{"formula": "Ra3Y2Cu2PtO10", "sg": "C2/m", "xc": "r2SCAN+U", "D_calc [g/cc]": 8.26, "formation energy with SOC [eV/atom]": -2.426}
{"formula": "MoNb6Rh", "sg": "I4/mmm", "xc": "r2SCAN meta-GGA", "PDOS(E_F) of niobium 4d orbitals per eV per atom of Nb": 0.54, "PDOS(E_F) of molybdenum 4d orbitals per eV per atom of Mo": 0.56, "PDOS(E_F) of rhodium 4d orbitals per eV per atom of Rh": 0.45}
{"formula": "Sc5Sn3", "sg": "P63/mcm", "xc": "r2SCAN meta-GGA", "bulk modulus [GPa]": 78}
{"formula": "MgPd2Sb", "sg": "Fm-3m", "xc": "r2SCAN meta-GGA", "reflectance (λ = 450 nm) [%]": 48, "reflectance (λ = 550 nm) [%]": 48, "reflectance (λ = 633 nm) [%]": 39, "reflectance (λ = 650 nm) [%]": 37}